Calculated properties

At the LDA level, ordered Zr₀.₂₅Ti₀.₇₅Se₂ (space group R3̄m, rhombohedral) shows a volume of 22 Å³ per atom. According to GFN1-xTB (tight binding), Ga5Al2NAs6 (space group R3m) has a volume of 22 Å³ per atom. According to N12, Nb2MoAlC2 (space group P63mc) has a volume of 13 Å³ per atom. At the LDA level, Li₂LaAlO₄ (space group I4̄2m, tetragonal) (+0.8% biaxial strain in the (110) plane) shows a volume of 11 Å³ per atom.